[DFT-r2SCAN] trigonal NbHfSi (space group P3m1): frequency of the lowest Γ-point optical mode (negative values denote imaginary frequencies) = 143.0 cm-1, basal-plane resistivity due to electron-phonon scattering at 300 K = 23.39 μΩ-cm, c-axis ρ_e-ph at 300 K = 49.60 μΩ-cm, electron-phonon coupling constant λ = 0.454, electron mean free path at 300 K = 4.620 nm
[SevenNet-l3i5 (machine-learned potential)] tetragonal Ru₂TaTi (space group P4/mmm): G_H = 47.60 GPa, Young's modulus (Voigt–Reuss–Hill average) = 134.5 GPa, second-order elastic constant C11 = 299.4 GPa, second-order elastic constant C12 = 232.7 GPa, second-order elastic constant C13 = 239.0 GPa, second-order elastic constant C33 = 300.9 GPa